Calculated properties

Within r2SCAN+D3(BJ), ordered MoSe0.5Te1.5 (Pm) (uniaxial strain ∥ [100]: -3%) (remark: without LO-TO splitting) is found to have a highest Γ-point phonon frequency of 317 1/cm.
MgRbSb (P4/nmm) (external pressure of 0.5 GPa) was studied in PBEsol (remark: doubtful), where its average high-frequency dielectric constant equals 7.676 and its polarization-averaged long-wavelength refractive index equals 2.771.
Ca3N2 (P-3m1) (biaxial ε∥ = +2.4%, (10-10) plane) was studied in HSE06, where its min. optical phonon freq. at Γ (imag. as negative) equals 115.3 1/cm.
ZnVCaF6 (P312) (biaxial ε∥ = +1.2%, (0001) plane) was studied in PBEsol, where its volume equals 13 A^3/atom.
Within PET-OMAD-S (machine-learned potential), TaNbCu2Si4 (P4mm) is found to have a volume of 14 A^3/atom.
Within HSE06, IrMo2Si3 (P4/mmm) (biaxial ε∥ = +3%, (110) plane) is found to have an average DOS within approximately ±0.2 eV of the Fermi level of 0.522 states/eV per atom, a strain energy of 19.46 meV per atom and an average in-plane normal stress (+ tensile, − compressive) of 7.441 GPa.
InAlAu4Sc6 (I4/mmm) was studied in HISS, where its volume equals 20 A^3/atom.
Within r2SCAN, Ni2IrRuSi8 (P4/mmm) is found to have a phonon contribution to the basal-plane electrical resistivity at 300 K of 19.57 μΩ cm, a ρc (phonon-limited, 300 K) of 28.54 μΩ cm, a total EPC strength λ of 0.545 and an electron mean free path at 300 K of 7.188 nm.